Crystal, Case, Functional, Remark, max. Cl restoring force [eV/Å], Cl rise at F_max [Å], Polar emission angle as the Cl comes clear of the surface [degrees], in-plane kinetic energy of Cl on leaving the surface [eV], Slab kinetic energy at the moment of Cl escape [eV], Maximum atomic displacement in the slab as the Cl atom clears the surface [Å]
(111)-oriented aluminum with 4.8 × 10¹⁴ chlorine atoms/cm² added to its bare surface, "recoil ejection of Cl from the surface, 0.83 nm² slab at 0 K, outermost Cl with 1 bond to substrate Al, launched at 6.594 eV along the outward normal, single run", r2SCAN molecular dynamics, -, 3.10, 0.52, 3, 0.00, 0.67, 0.55
"initially bare Si(100), with buckled dimers (p(2×2)), then modified (added Cl: 13.5 per nm²)", "recoil ejection of Cl from the surface, kick along the outward normal to the Cl atom, which has 1 Cl-Si bond to the surface and is outermost, 1.18 nm² cell at 0 K, one trajectory after a recoil of 5.748 eV", r2SCAN molecular dynamics, -, 2.93, 0.61, 27, 0.10, 0.84, 0.79
β-Si3N4(0001) with 6.0 Cl and 6.0 NH per nm², "recoil ejection of Cl from the surface, 1.50 nm² slab at 0 K, outermost Cl with 1 bond to substrate Si, launched at 5.867 eV along the outward normal, single run", r2SCAN molecular dynamics, the fragment may still share charge with the slab where its flight was stopped, 2.69, 0.64, 10, 0.04, 0.22, 0.18
"hydroxylated monoclinic HfO2(-111), with 2.3 terminal OH and 2.3 bridging OH per nm², then modified (OH replaced by Cl: 3.1 per nm²)", "recoil ejection of Cl from the surface, kick along the outward normal to the Cl atom, which has 2 Cl-Hf bonds to the surface and lies 0.28 Å below the highest atom, 1.31 nm² cell at 0 K, one trajectory after a recoil of 6.889 eV", r2SCAN molecular dynamics, the fragment may still share charge with the slab where its flight was stopped, 2.33, 0.78, 13, 0.10, 0.18, 0.29
Cl/Si0.5Ge0.5(100)-(2×1) at a coverage of 1 Cl per dimer atom, "recoil ejection of Cl from the surface, kick 25° from the outward normal at a random open azimuth to the Cl atom, which has 1 Cl-Ge bond to the surface and is outermost, 1.22 nm² cell at 0 K, one trajectory after a recoil of 4.577 eV", r2SCAN molecular dynamics, -, 2.38, 0.61, 54, 0.55, 0.12, 0.44